Calculated properties

When Nb5Ga2Ge (I4/mcm) is calculated with r²SCAN, the interband ε2 (0.5 eV) is 53, the interband ε2 (0.75 eV) is 39, the interband ε2 (1 eV) is 36, the interband ε2 (1.25 eV) is 35, the interband ε2 (1.5 eV) is 26 and the interband ε2 (2 eV) is 21.